First-principles data

- gaseous CrF3, name: chromium trifluoride: ωB97M-V without VV10//ωB97X-D3(BJ) dipole moment μ 0.01 D
- blue gold (AuIn2), averaged over orientations, single crystal with fully diffuse surfaces: RPBE + a Boltzmann size-effect model (remark: not checked against measurements; its bulk resistivity comes from a calculation that missed its lab check) square-wire resistivity at 295 K and 5 nm linewidth 33.8 μΩ·cm, square-wire resistivity at 295 K and 10 nm linewidth 21.6 μΩ·cm, square-wire resistivity at 295 K and 20 nm linewidth 15.4 μΩ·cm, square-wire resistivity at 295 K and 50 nm linewidth 11.9 μΩ·cm
- amorphous In-Ga-Zn-O (In:Ga:Zn = 5:1:3), O atom (neighbours Zn at 2.01 Å (which has 4 O), In at 2.13 Å (5 O), In at 2.15 Å (5 O), Zn at 2.16 Å (4 O); 2.31 Å from the defect) at an O vacancy (charge +2; the missing O was bonded to 2 In, 1 Ga and 1 Zn; nearest metals In at 2.3 Å, In at 2.3 Å, Zn at 2.5 Å, Ga at 2.9 Å and In at 3.3 Å), 1 eV broadening, energy scale calibrated to ZnO's measured peak: r²SCAN with half a core hole (remark: such values missed their lab check; a learned potential made the glass; the structure isn't a minimum in HSE06; includes a lasting rearrangement of the glass) O K-edge absorption onset at a cross section of 0.25 Mb 530.64 eV, O K-edge XAS centroid (528–548 eV) 538.82 eV, oxygen K-edge absorption peak energy (1st of 3 peaks) 533.7 eV, energy position of oxygen K-edge XANES peak 2 of 3 538.8 eV, energy position of peak 3 of 3 in the O K-edge absorption spectrum 542.0 eV
- hexagonal dipalladium silicide [P-62m, no. 189], freestanding 0.56-nm-thick (10-10)-oriented thin film, 7 atomic layers, both faces Pd-terminated and cut 0.34 Å above the next Si layer, 300 K, current along [1-210]: RPBE on rescaled r²SCAN geometries (remark: not checked against measurements) width-normalised Sharvin conductance GSh/W 2.45 G₀/nm, ballistic electrical conductance divided by cross-section area 0.334 ×10¹⁵ S/m², ratio of ballistic conductance per cross-sectional area to that of the bulk 0.930, σ/σ_bulk (same constant τ) 0.609
- uncovered (111) face of platinum, surface Pt atom (bonded to 9 Pt, and to Mo of the adsorbate; 0.1 Å above the adsorbate-free surface's top heavy atom; one of 2 alike) beside the adsorbed product of the step MoO2Cl2 → MoOCl2* + O*, coverage 0.94 per nm²: r²SCAN on r²SCAN+rVV10 geometries (remark: the program warned about the relaxation's electronic state; the product may have lower forms) ground-state q_Bader(Pt) -0.17 e, Bader atomic charge q(Pt) in the core-hole final state, hole charge counted -0.11 e, initial-state Pt 4f7/2 CLS range over like atoms (max − min) 0.06 eV
- surface reaction CH3CHC_ads → CH2CHC_ads + H_ads on single-crystal Ru(10-15): harmonic transition-state theory on optB88-vdW//rev-vdW-DF2 (remark: the same calculation in rev-vdW-DF2 missed its lab check on barriers) log10 of the forward rate coefficient in s⁻¹ at 200 °C 12.4, log10 of the forward rate coefficient in s⁻¹ at 300 °C 12.4, log10 of the forward rate coefficient in s⁻¹ at 400 °C 12.5, log10 of the reverse reaction rate per site in s⁻¹ at unit coverages and 300 °C 7.2
- Ir(CH2CHCH2)(CO)2* dissociation into Ir(CO)2* and CH2CHCH2* on the Al/Ir-terminated IrAl(110) surface: RPBE//rev-vdW-DF2 activation energy (Ea) relative to the adsorbed reactant state 1.11 eV
- Mg substituting for Ti at the (011) twin boundary in C54 TiSi2, one solute atom per 1.13 nm², with a the shortest axis and c the longest: PBEsol (remark: not checked against measurements) min E_seg vs. substitutional solute in bulk TiSi2 (E_seg < 0: segregation favored) -0.68 eV
- B4 zinc(II) oxide, Sn_Zn–Sn_Zn, charge +2, atom: Sn with 4 O at 2.02 to 2.15 Å, part of the defect: r2SCAN Sn Bader charge q (ground state) 1.90 e
- cubic copper [Fm-3m, no. 225], cleavage along a (111) plane doped with Sc at Cu sites, 4.52 Sc per nm² or 1 per 4 primitive cells of the plane, neutral cell, cut between atomic planes 2.06 Å apart: RPBE on rescaled r²SCAN geometries (remark: the same calculation in r2SCAN missed its lab check) E_seg per Sc atom (bulk → relaxed cleavage surface, negative values weaken cohesion) -0.48 eV, relative change in relaxed work of separation with respect to the pure crystal -14.9 %
- ZrSi2 [Cmcm], interstitial Si: PBEsol + transition-state theory with r²SCAN vibrations (remark: the same calculation in r2SCAN missed its lab check on diffusion in compounds) log10 Dd ∥ c (defect diffusivity in cm²/s, T = 300 °C) -10.1
- β-trisilicon tetranitride, B_Si–O_i, charge -1, atom: O with 1 N at 1.52 Å and 1 Si at 1.77 Å, part of the defect: r²SCAN ΔSCF (remark: such values missed their lab check) O 1s core-level binding energy shift relative to substitutional O on the N site in charge state +1 -3.28 eV, initial-state O 1s binding-energy shift with respect to the O_N defect with charge +1 -3.01 eV, O 1s XPS shift due to final-state effects (referenced to oxygen substituting for nitrogen in the +1 charge state) -0.27 eV
- Bi2Ta3S6 [P63/mcm], r2SCAN structure: PBEsol ballistic-limit conductance per cross-sectional area, current crossing the (0001) plane 0.137 ×10¹⁵ S/m², ballistic-limit conductance per cross-sectional area, current crossing the (10-10) plane 0.215 ×10¹⁵ S/m², ballistic-limit conductance per cross-sectional area, current crossing the (11-20) plane 0.218 ×10¹⁵ S/m², ballistic-limit conductance per cross-sectional area, current crossing the (10-11) plane 0.221 ×10¹⁵ S/m²
- c-elemental silicon, Sn_Si–F_i, charge 0, spin 1/2, about Cs symmetry, nucleus: Si with 4 Si at 2.33 to 2.36 Å, 5.44 Å from the atom with the most spin: DD-PBE0 on HSE06 geometries (remark: this charge is never the stable one; probably depends on the cell's size; the isotropic part lacks core polarization) isotropic ²⁹Si hyperfine parameter A_iso -31.1 MHz, silicon-29 dipolar hyperfine coupling constant (A∥ − A_iso)/2 -1.36 MHz
- substitutional B at a top-layer Al site of the Al/Rh-terminated RhAl(110) surface: RPBE on rescaled rev-vdW-DF2 geometries (remark: the same calculation in rev-vdW-DF2 missed its lab check on pure metals) substitution energy of B for Al (B referenced to gas-phase BH3 minus 3/2 H2, Al to solid Al) 1.68 eV, ΔE_seg (this site minus the equivalent site at 4.3 Å depth) -0.29 eV
- vacancy-compensated La-doped Pca2₁ ZrO2 (La on 6.25% of cation sites, vacancies on 1.56% of O sites) with the dopants filling adjacent cation planes normal to b in turn, stress-free, Zr30La2O63 cell, uniform polarization reversal with the polar and spacer layers swapping roles: r²SCAN+rVV10 mean anion shift relative to the cation sublattice 0.516 Å, average dynamical charge per anion along the switching path -1.96 e